DFT results

With PBEsol, we obtain for IrPtGeSi(100) surface (Pmn2₁, No. 31) (3.6 Å film) a mean distance to the nearest neighbour of 2.373 Å, a distance between the film's outermost nuclei of 2.971 Å and a shortest distance between two atoms of 2.323 Å.
Calculations on TiMoC(112̄0) surface (P3m1, No. 156) (6.0 Å film) with PBE yield a mean distance to the nearest neighbour of 2.050 Å, a distance between the film's outermost nuclei of 4.540 Å and a shortest distance between two atoms of 1.978 Å.
With PBE, we obtain for wurtzite BN(112̄0) surface (5.1 Å film) a mean distance to the nearest neighbour of 1.467 Å, a distance between the film's outermost nuclei of 3.732 Å and a shortest distance between two atoms of 1.421 Å.
Calculations on half-Heusler TaCoSb(110) surface (10.5 Å film) with PBE yield a mean distance to the nearest neighbour of 2.506 Å, a distance between the film's outermost nuclei of 8.921 Å and a shortest distance between two atoms of 2.393 Å.
With PBE, we obtain for a (0001) film of Re3Ni (about 9 Å thick, with Co for the outermost Ni) a mean distance to the nearest neighbour of 2.589 Å, a height between the outermost atoms of 6.423 Å and a distance from a replaced site to the nearest atom of the rest of the film of 2.576 Å.
Calculations on cubic BSb(110) surface (9.3 Å film) with PBE yield a mean distance to the nearest neighbour of 2.251 Å, a distance between the film's outermost nuclei of 7.877 Å and a shortest distance between two atoms of 2.218 Å.
With PBE+D3(BJ), we obtain for a 2D sheet of 3R-NbS₂ (R3m, No. 160) (1 layer) a mean distance to the nearest neighbour of 2.471 Å, a height between the outermost atoms of 3.134 Å and a lattice constant a of 3.309 Å.
Calculations on a 2D sheet of MoSSe (Pnma, No. 62) (1 layer) with r2SCAN+D3(BJ) yield a mean distance to the nearest neighbour of 2.440 Å, a height between the outermost atoms of 3.415 Å, a lattice constant a of 3.236 Å and a lattice constant b of 5.595 Å.
Calculations on Nb₂CN(100) surface (Imm2, No. 44) (9.0 Å film) with PBE yield a mean distance to the nearest neighbour of 2.152 Å, a distance between the film's outermost nuclei of 7.306 Å and a shortest distance between two atoms of 2.019 Å.
With PBEsol, we obtain for the (010) surface of Ba2LaNbO6 (C2/m) (6.1 Å film) a mean distance to the nearest neighbour of 2.126 Å, a distance between the film's outermost nuclei of 4.917 Å and a shortest distance between two atoms of 1.822 Å.
Calculations on the (100) surface of Al2PAs (Pmn21) (3.9 Å film) with PBEsol yield a mean distance to the nearest neighbour of 2.332 Å, a distance between the film's outermost nuclei of 2.564 Å and a shortest distance between two atoms of 2.297 Å.
Calculations on CoNiSi₄(101) surface (P4/mmm, No. 123) (9.3 Å film) with PBE yield a mean distance to the nearest neighbour of 2.309 Å, a distance between the film's outermost nuclei of 7.691 Å and a shortest distance between two atoms of 2.282 Å.
With r²SCAN, we obtain for TaSiC₂(112̄0) surface (R3m, No. 160) (4.8 Å film) a mean distance to the nearest neighbour of 1.888 Å, a distance between the film's outermost nuclei of 3.370 Å and a shortest distance between two atoms of 1.811 Å.
Calculations on SrNi₂As₂(101) surface (I4/mmm, No. 139) (3.9 Å film) with PBE yield a mean distance to the nearest neighbour of 2.433 Å, a distance between the film's outermost nuclei of 2.909 Å and a shortest distance between two atoms of 2.296 Å.
With PBEsol, we obtain for body-centered cubic Au(110) surface (4.6 Å film) a mean distance to the nearest neighbour of 2.806 Å, a distance between the film's outermost nuclei of 2.332 Å and a shortest distance between two atoms of 2.806 Å.
Calculations on Zr₂Ga(101) surface (I4/mcm, No. 140) (8.4 Å film) with PBEsol yield a mean distance to the nearest neighbour of 2.768 Å, a distance between the film's outermost nuclei of 6.693 Å and a shortest distance between two atoms of 2.660 Å.
Calculations on a (001)-oriented film of Ag₂In₅ (about 7 Å thick ({210} on the underlying cubic axes), with Al for the outermost In) with PBEsol yield a mean distance to the nearest neighbour of 2.827 Å, a height between the outermost atoms of 5.263 Å and a distance from a replaced site to the nearest atom of the rest of the film of 2.785 Å.
Calculations on ordered NbAs₀.₇₅P₀.₂₅(010) surface (Cm, No. 8) (8.5 Å film) with r²SCAN yield a mean distance to the nearest neighbour of 2.521 Å, a distance between the film's outermost nuclei of 7.008 Å and a shortest distance between two atoms of 2.404 Å.
With PBE+D3(BJ), we obtain for a sheet of HfZrNbTe6 (Cm) (2 layers) a mean distance to the nearest neighbour of 2.837 Å, a height between the outermost atoms of 10.32 Å and a mean spacing of the layers of 6.595 Å.
With PBE, we obtain for the (010) surface of Mo2C (Pbcn) (9.1 Å film) a mean distance to the nearest neighbour of 2.079 Å, a distance between the film's outermost nuclei of 7.655 Å and a shortest distance between two atoms of 2.030 Å.
Calculations on WGeSi(001) surface (Cmcm, No. 63) (9.3 Å film) with PBE yield a mean distance to the nearest neighbour of 2.556 Å, a distance between the film's outermost nuclei of 7.618 Å and a shortest distance between two atoms of 2.529 Å.
Calculations on AlBNAs(112̄0) surface (R3m, No. 160) (8.1 Å film) with PBEsol yield a mean distance to the nearest neighbour of 1.732 Å, a distance between the film's outermost nuclei of 7.211 Å and a shortest distance between two atoms of 1.417 Å.
With PBEsol, we obtain for α-Co₂Si(001) surface (13.9 Å film) a mean distance to the nearest neighbour of 2.282 Å, a distance between the film's outermost nuclei of 12.78 Å and a shortest distance between two atoms of 2.217 Å.
Calculations on SrAs(101̄0) surface (P6̄2m, No. 189) (14.3 Å film) with PBEsol yield a mean distance to the nearest neighbour of 2.814 Å, a distance between the film's outermost nuclei of 11.85 Å and a shortest distance between two atoms of 2.512 Å.